Simulation summary

## C34H54S2 (space group P-1)
HISS results
mean electron mass: 3.80 m_e

## Co5Ni6Al (space group Immm, no. 71)
MACE-MPA-0 (machine-learned potential) results
remark: without LO-TO splitting
top optical phonon: 311 cm-1

## L12 YPd3
PET-OMAD-S (machine-learned potential) results
remark: without LO-TO splitting
top optical phonon: 192 cm-1

## Ti2TaV3C4 (space group P-3m1, no. 164)
HISS results
remark: doubtful: the cell isn't fully relaxed
density of states within about 0.2 eV of the Fermi level: 0.275 states/eV per atom
spin polarisation near the Fermi level: 17.30 %
largest spin moment on one atom: 1.339 μB